The Te–Sb complex (Te_Si–Sb_Si) in Si (total magnetic moment 1 μB for q = +2 and 0 μB for q = +1) was studied in HSE06 + one-dimensional multiphonon theory (remark: it has rearranged away from the named sites; the pair isn't bound at some charges; one vibration describes it poorly; such values missed their lab check badly, and real capture can be far faster), where its direct multiphonon capture cross-section at 300 K (hole capture at charge +1) equals 5.6e-17 cm², its direct multiphonon capture cross-section at 150 K (hole capture at charge +1) equals 1.2e-18 cm², its direct multiphonon capture cross-section at 450 K (hole capture at charge +1) equals 2e-16 cm², its direct multiphonon capture coefficient at 300 K (hole capture at charge +1) equals 8.7e-10 cm³/s and its activation energy of the capture cross-section near 300 K (hole capture at charge +1) equals 0.10 eV. The vacancy–O complex (v_N–O_N) in beta-Si3N4 [P63/m] (3-fold Si-coordinated N site (mean distance 1.73 Å) and 3-fold Si-coordinated N site (mean distance 1.74 Å), total magnetic moment 0 μB for q = +2 and 1 μB for q = +1, metastable configuration for q = +2) was studied in r²SCAN + one-dimensional multiphonon theory with HSE06 coupling (remark: one charge is never the lowest (negative U); the pair isn't bound at some charges; other routes probably dominate; depends on where the coupling is taken; such values missed their lab check badly, and real capture can be far faster), where its direct multiphonon capture cross-section at 300 K (hole capture at charge +1) equals 1.5e-20 cm².